{"compound": "the gas-phase dissociative ionization e⁻ + GaMe2(NiPr2) → GaMe2 + NiPr2⁺ (rearranged) + 2 e⁻", "method": "ωB97M-V//ωB97X-D3(BJ)", "remark": "not checked against measurements", "thermodynamic threshold energy at 0 K [eV]": 8.44}
{"compound": "aqueous [Ru(N₂H₄)(H₂O)₅]³⁺ ion", "system": "octahedral, doublet, ligand bound by 1 amine N; ligand, in any protonation state: hydrazine", "method": "ωB97M-V/SMD//B3LYP-D4 with no outer waters", "energy of the highest occupied molecular orbital [eV]": -10.571, "LUMO energy (may be a diffuse state) [eV]": -1.658, "solvation free energy (continuum model) [kJ mol⁻¹]": -1911.8, "electric dipole moment with respect to the center of mass [D]": 1.82}